DFT results

MgS3Si [P2_1/m]
functional: r2SCAN+rVV10
elastic tensor component C46: 1.0 GPa

BO3Sb [P-1]
functional: r2SCAN+rVV10
elastic tensor component C11: 67.3 GPa
elastic tensor component C12: 23.2 GPa
elastic tensor component C13: 13.3 GPa
elastic tensor component C22: 132 GPa
elastic tensor component C23: 1.4 GPa
elastic tensor component C33: 44.2 GPa

Ba2O8Pt3 [C2/m]
functional: r2SCAN meta-GGA
elastic tensor component C46: -0.4 GPa

W2O3(PO4)2 [Pnma]
functional: r2SCAN meta-GGA
elastic tensor component C11: 71.5 GPa
elastic tensor component C12: 11.9 GPa
elastic tensor component C13: 4.0 GPa
elastic tensor component C22: 284 GPa
elastic tensor component C23: 24.5 GPa
elastic tensor component C33: 81.7 GPa

Sc2TiRu2 [Cmmm]
functional: r2SCAN meta-GGA
remark: elastically unstable
elastic tensor component C11: 269 GPa
elastic tensor component C12: 49.3 GPa
elastic tensor component C13: 25.9 GPa
elastic tensor component C22: 127 GPa
elastic tensor component C23: 21.7 GPa
elastic tensor component C33: 272 GPa

Cu2GaMnS4 [I-42m]
functional: r2SCAN meta-GGA
elastic tensor component C11: 97.6 GPa
elastic tensor component C12: 72.9 GPa
elastic tensor component C13: 65.7 GPa
elastic tensor component C33: 96.8 GPa
elastic tensor component C44: 34.0 GPa
elastic tensor component C66: 35.9 GPa

Ba8CaMg2 [Immm]
functional: r2SCAN meta-GGA
elastic tensor component C44: 4.8 GPa
elastic tensor component C55: 8.5 GPa
elastic tensor component C66: 5.0 GPa

B3BaLiS6 [Cc]
functional: r2SCAN meta-GGA
elastic tensor component C11: 57.7 GPa
elastic tensor component C12: 19.1 GPa
elastic tensor component C13: 15.1 GPa
elastic tensor component C22: 55.3 GPa
elastic tensor component C23: 13.2 GPa
elastic tensor component C33: 22.0 GPa

Cs3MnO3 [P-1]
functional: r2SCAN+U
elastic tensor component C44: 14.1 GPa
elastic tensor component C55: 16.4 GPa
elastic tensor component C66: 12.8 GPa
elastic tensor component C14: -1.1 GPa
elastic tensor component C15: -3.2 GPa
elastic tensor component C16: -0.8 GPa

ErPdAs [Pnma]
functional: r2SCAN meta-GGA
elastic tensor component C44: 58.2 GPa
elastic tensor component C55: 52.2 GPa
elastic tensor component C66: 70.4 GPa

PtS6Ta2 [C2/m]
functional: r2SCAN+rVV10
elastic tensor component C11: 43.3 GPa
elastic tensor component C12: 12.4 GPa
elastic tensor component C13: 20.4 GPa
elastic tensor component C22: 207 GPa
elastic tensor component C23: 34.4 GPa
elastic tensor component C33: 196 GPa

Al4BaSe7 [Pc]
functional: r2SCAN+rVV10
elastic tensor component C46: 0.0 GPa